We ran DFT-r2SCAN on the (0 1 1) facet of Th-Pt compound ThPt12 in Immm, #71 and found that its surface energy is 1.5 J/m². When KBaMnUO6 in P4/nmm is calculated with DFT-r2SCAN, the shear modulus is 62 GPa and the Young's modulus is 157 GPa. When Ca2Cu3TaO6 (calcium copper tantalum oxide) in C2/m, #12 (element: O) is calculated with r2SCAN, initial state alone, the mean initial-state estimate of the O 1s binding energy is 528.24 eV and the range of the initial-state estimates of O 1s over the sites is 0.00 eV. We ran r2SCAN+rVV10 on the (10-12) facet of La4Ir9B2 (lanthanum iridium boride) in P-3m1, #164 and found that its surface energy is 2.2 J/m². When V2Ti2ThLa3O12 in P1, #1 is calculated with DFT-r2SCAN, the density is 6.94 g/cm³, the energy above competing phases is 48 meV/atom and the cohesive energy is 6.95 eV/atom. We ran r2SCAN+rVV10 on Zn2Li8As2Se3 in R-3m, #166 and found that its density is 3.62 g/cm³, its energy above competing phases is 18 meV/atom and its cohesive energy is 3.12 eV/atom. When SrTm2O4 (strontium thulium oxide) in Cmcm, #63 is calculated with DFT-r2SCAN (remark: 4f moments left out), the net magnetic moment is 0.0 μB per atom. We ran DFT-r2SCAN on Hf3AlB4 (hafnium aluminum boride) in P-6m2, #187 and found that its formation energy is -0.9 eV per atom. We ran DFT-r2SCAN on the (1 1 2) facet of NdCo9Si4 (neodymium cobalt silicide) in I4/mcm, #140 and found that its surface energy is 2.3 J/m². We ran DFT-r2SCAN on tantalum dioxide fluoride in R32, #155 and found that its net magnetic moment is 0.0 μB per atom. When Ta19Pt3Zn8 in Cm is calculated with DFT-r2SCAN, the formation energy is -0.2 eV per atom. We ran r2SCAN+rVV10 on the (20-21) facet of AlTl4Br3Cl4 in P6_3, #173 and found that its surface energy is 0.2 J/m².